DFT results

Calculations on a single Mo adatom on Cu(100) with Ag in a quarter of its top layer with r²SCAN+rVV10 (remark: this method missed its lab check on metal adatoms; the adatom is metastable, as it's lower once it enters or rearranges the surface; the added element's arrangement is assumed) yield a ΔE_ads from the free atom (negative = exothermic) of -2.526 eV.

With r²SCAN+rVV10, we obtain for a lone Cu adatom on the Ir-alloyed Ta(110) surface, with Ir in 25% of top-layer sites (remark: this method missed its lab check on metal adatoms; the added element's arrangement is assumed) a ΔE_ads from the free atom (negative = exothermic) of -3.925 eV.

With r²SCAN+rVV10, we obtain for a single Mo adatom on a coherently strained Ta bilayer on a substrate of W(110) (remark: this method missed its lab check on metal adatoms; the added element's arrangement is assumed) a ΔE_ads from the free atom (negative = exothermic) of -4.419 eV.

Calculations on a single Cu adatom on a coherently strained Al bilayer on a substrate of Ru(0001) with RPBE (remark: the same calculation in r2SCAN+rVV10 missed its lab check on metal adatoms; the adatom is metastable, as it's lower once it enters or rearranges the surface; the added element's arrangement is assumed) yield a ΔE_ads from the free atom (negative = exothermic) of -2.092 eV.

Calculations on a single Mo adatom on bare Si(100), with buckled dimers (p(2×2)) with rev-vdW-DF2 (remark: the same calculation in r2SCAN+rVV10 missed its lab check on metal adatoms; it lies within the top layers, so is no ordinary adatom) yield a ΔE_ads from the free atom (negative = exothermic) of -5.023 eV.

With DFT-PBEsol, we obtain for an isolated Ru adatom on Mo(100) (remark: the same calculation in r2SCAN+rVV10 missed its lab check on metal adatoms; a lower site may have been missed) a ΔE_ads from the free atom (negative = exothermic) of -7.585 eV.

With DFT-PBEsol, we obtain for one Rh ad-atom on Rh(111), θ_I = 1/4 (remark: the same calculation in r2SCAN+rVV10 missed its lab check on metal adatoms; the added element's arrangement is assumed) a ΔE_ads from the free atom (negative = exothermic) of -5.435 eV.

With r²SCAN+rVV10, we obtain for a single Ru adatom on Co(0001) with Sn in a quarter of its top layer (remark: this method missed its lab check on metal adatoms; the added element's arrangement is assumed) a ΔE_ads from the free atom (negative = exothermic) of -4.992 eV.

With r²SCAN+rVV10, we obtain for a single Ge adatom on bare Ge(100), with buckled dimers (p(2×2)) (remark: not checked against measurements) a ΔE_ads from the free atom (negative = exothermic) of -3.444 eV.

Calculations on a single Pd adatom on monolayer MoS2 with r²SCAN+rVV10 (remark: this method missed its lab check on metal adatoms) yield a ΔE_ads from the free atom (negative = exothermic) of -2.643 eV.